Calculated properties

When TlCl4 (space group C2/m) is calculated with r2SCAN+rVV10, the electron mass (along b) is 1.3 m_e, the electron mass (at 11° from the normal to the bc plane) is 1.8 m_e and the electron mass (at 11° from c) is 2.2 m_e.
We ran r2SCAN+rVV10 on orthorhombic gallium(III) sulfide (space group Cmc2₁) and found that its electron mass (along c) is 0.47 m_e, its electron mass (along a) is 0.61 m_e and its electron mass (along b) is 0.64 m_e.
We ran r2SCAN on orthorhombic RaSi₆ON₈ (space group Imm2) and found that its electron mass (along a) is 0.86 m_e, its electron mass (along c) is 0.88 m_e and its electron mass (along b) is 1.2 m_e.
When triclinic C₃₂H₂₈CuN₄O₈ (space group P1̄) is calculated with r2SCAN+rVV10, the electron mass (at 3° from a) is 1.7 m_e and the electron mass (at 3° from b) is 32 m_e.
We ran r2SCAN on K2IrAgH6 (space group P-3m1) and found that its electron mass (in the ab plane) is 0.78 m_e and its electron mass (along c) is 0.55 m_e.
When rhombohedral ordered Hf₀.₂₅Zr₀.₇₅Se₂ (space group R3̄m) is calculated with r2SCAN+rVV10, the electron mass (in the ab plane) is 0.42 m_e and the electron mass (along c) is 0.88 m_e.
When SrCu2Se2 (space group Pnma) is calculated with r2SCAN, the electron mass (along b) is 0.15 m_e, the electron mass (along c) is 0.20 m_e and the electron mass (along a) is 0.29 m_e.
We ran r2SCAN on SrZnO2 (space group I-42d) and found that its electron mass (in the ab plane) is 0.38 m_e and its electron mass (along c) is 0.33 m_e.
We ran r2SCAN+rVV10 on rhombohedral Tl₂YInCl₆ (space group R3) and found that its electron mass (in the ab plane) is 4.2 m_e and its electron mass (along c) is 0.59 m_e.
We ran r2SCAN on tetragonal Ag₄ZnF₆ (space group P4/mnc) and found that its electron mass (in the ab plane) is 0.47 m_e and its electron mass (along c) is 0.45 m_e.
We ran r2SCAN+rVV10 on stannite-type Cu₂CdSiTe₄ and found that its electron mass (in the ab plane) is 0.20 m_e and its electron mass (along c) is 0.28 m_e.
We ran r2SCAN+rVV10 on monoclinic PuBr₂Cl₅ (space group C2/m) and found that its electron mass (at 20° from the normal to the bc plane) is 45 m_e.
When tetragonal PbVO₃ (space group P4mm) is calculated with r2SCAN+U, the electron mass (in the ab plane) is 4.8 m_e and the electron mass (along c) is 11 m_e.
We ran r2SCAN+U on monoclinic Sr₂FeO₄ (space group P2₁/c) and found that its electron mass (at 8° from the normal to the ab plane) is 11 m_e and its electron mass (along b) is 49 m_e.
We ran r2SCAN on lautarite calcium iodate and found that its electron mass (along [10−1]) is 2.4 m_e, its electron mass (along b) is 3.0 m_e and its electron mass (at 14° from [101]) is 3.6 m_e.
When orthorhombic barium digermanate (space group Cmce) is calculated with r2SCAN, the electron mass (along b) is 0.28 m_e, the electron mass (along a) is 0.29 m_e and the electron mass (along c) is 0.47 m_e.
When rhombohedral HgZr₄S₈ (space group R3̄m) is calculated with r2SCAN+rVV10, the electron mass (in the ab plane) is 0.64 m_e and the electron mass (along c) is 7.8 m_e.
We ran r2SCAN on triclinic ordered K₀.₅Li₀.₅BiF₄ (space group P1̄) and found that its electron mass (at 24° from [10−1]) is 0.53 m_e, its electron mass (at 13° from [101]) is 0.55 m_e and its electron mass (at 8° from the normal to the ac plane) is 0.96 m_e.
We ran r2SCAN+rVV10 on monoclinic Na(CH₄ON₂)Cl·H₂O (space group C2) and found that its electron mass (at 9° from the normal to the bc plane) is 0.56 m_e, its electron mass (along b) is 0.57 m_e and its electron mass (at 9° from c) is 0.62 m_e.
We ran r2SCAN on rhombohedral K₃(B₁₂H₁₂)Cl (space group R3̄m) and found that its electron mass (in the ab plane) is 0.46 m_e and its electron mass (along c) is 0.51 m_e.
We ran r2SCAN+rVV10 on hexagonal PbAt₂ (space group P6₃mc) and found that its electron mass (in the ab plane) is 0.19 m_e and its electron mass (along c) is 0.57 m_e.
We ran r2SCAN on triclinic Sr₂MnAlS₅ (space group P1) and found that its electron mass (at 6° from b) is 1.0 m_e and its electron mass (at 9° from c) is 7.0 m_e.
We ran r2SCAN on Cu3ScO6 (space group Cmmm) and found that its electron mass (along c) is 1.1 m_e, its electron mass (along b) is 5.4 m_e and its electron mass (along a) is 9.3 m_e.
When K3Ba2UO6 (space group C2/m) is calculated with r2SCAN+U, the electron mass (at 14° from the normal to the ab plane) is 1.9 m_e, the electron mass (along b) is 3.6 m_e and the electron mass (at 14° from a) is 4.1 m_e.